quartz (silicon dioxide) (No. 154), Sn_Si–P_Si center, charge 0, spin 1/2, about C1 symmetry, nucleus: O with 1 Si at 1.59 Å and 1 Sn at 1.96 Å, 1.96 Å from the atom with the most spin by r2SCAN on HSE06 geometries (remark: in a test radical the isotropic part was over 25% off the all-electron value) -> ¹⁷O A_iso -58.8 MHz, A_dip(¹⁷O) (A∥ = A_iso + 2A_dip) -8.71 MHz
alpha-Al2O3 (R-3c), C on Al's site next to Y on Al's site, charge 0, spin 1/2, about C1 symmetry, nucleus: O with 1 C at 1.38 Å and 3 Al at 1.95 to 2.18 Å, 1.38 Å from the atom with the most spin by PBEsol on HSE06 geometries -> ¹⁷O A_iso -10.3 MHz, A_dip(¹⁷O) (A∥ = A_iso + 2A_dip) -13.1 MHz, electric quadrupole interaction constant eQV_zz/h of O-17 -8.32 MHz, integrated spin magnetization in the atom's Voronoi volume 0.071 electrons
monoclinic hafnium dioxide, Ir_Hf center, charge +2, spin 3/2, about C1 symmetry, nucleus: O with 1 Ir at 1.95 Å and 3 Hf at 2.28 to 2.57 Å, 1.95 Å from the atom with the most spin by DD-PBE0 on HSE06 geometries (remark: the ground state is unsure) -> ¹⁷O A_iso -6.28 MHz, A_dip(¹⁷O) (A∥ = A_iso + 2A_dip) 6.52 MHz, electric quadrupole interaction constant eQV_zz/h of O-17 -4.59 MHz, integrated spin magnetization in the atom's Voronoi volume 0.223 electrons
monoclinic zirconium oxide, Mo_Zr center, charge -1, spin 3/2, about C1 symmetry, nucleus: O with 3 Zr at 2.13 to 2.26 Å and 1 Mo at 2.22 Å, 2.22 Å from the atom with the most spin by HSE06 -> ¹⁷O A_iso -3.53 MHz, A_dip(¹⁷O) (A∥ = A_iso + 2A_dip) 1.34 MHz, electric quadrupole interaction constant eQV_zz/h of O-17 -0.82 MHz, EFG asymmetry (V_xx − V_yy)/V_zz 0.51, integrated spin magnetization in the atom's Voronoi volume 0.061 electrons, spin-up minus spin-down s occupation in the atom's PAW sphere 0.001 electrons
monoclinic gallia, C_O center, charge -1, spin 1/2, on the O site with 3 Ga at a mean 1.87 Å, about Cs symmetry, nucleus: O with 3 Ga at 1.84 to 1.95 Å, 2.77 Å from the atom with the most spin by DD-PBE0 on HSE06 geometries -> ¹⁷O A_iso -31.0 MHz, A_dip(¹⁷O) (A∥ = A_iso + 2A_dip) -6.76 MHz, electric quadrupole interaction constant eQV_zz/h of O-17 6.58 MHz, integrated spin magnetization in the atom's Voronoi volume 0.047 electrons
hafnium zirconate (No. 7), Ta_Hf center, polar orthorhombic phase, Hf and Zr in alternate (001) planes, charge 0, spin 1/2, about C1 symmetry, nucleus: O with 1 Hf at 2.12 Å, 2 Zr at 2.15 to 2.24 Å and 1 Ta at 2.23 Å, 2.23 Å from the atom with the most spin by HSE06 -> ¹⁷O A_iso 0.24 MHz, A_dip(¹⁷O) (A∥ = A_iso + 2A_dip) -3.26 MHz, electric quadrupole interaction constant eQV_zz/h of O-17 0.70 MHz, EFG asymmetry (V_xx − V_yy)/V_zz 0.69, integrated spin magnetization in the atom's Voronoi volume 0.033 electrons, p-orbital spin population in the atom's PAW sphere 0.007 electrons
magnesia (No. 225), Ti_Mg–B_Mg center, charge -1, spin 1, about Cs symmetry, nucleus: O with 4 Mg at 1.89 to 2.09 Å and 1 Ti at 2.08 Å, 2.08 Å from the atom with the most spin by PBEsol on HSE06 geometries -> ¹⁷O A_iso 5.14 MHz, A_dip(¹⁷O) (A∥ = A_iso + 2A_dip) 0.82 MHz, electric quadrupole interaction constant eQV_zz/h of O-17 3.70 MHz, integrated spin magnetization in the atom's Voronoi volume 0.007 electrons